Calculations on the Ta-Ru-Sn compound Ta$_{4}$Ru$_{5}$Sn (space group P4/mmm) with r2SCAN yield a D(E$_{F}$) with spin-orbit interaction of 0.79 per eV per atom.

With r2SCAN, we obtain for the Mn-Rh-Ir compound Mn$_{2}$RhIr (space group I4/mmm) a D(E$_{F}$) with spin-orbit interaction of 0.63 per eV per atom and a cohesive energy per atom with spin-orbit coupling (SOC) of 4.97 eV/atom.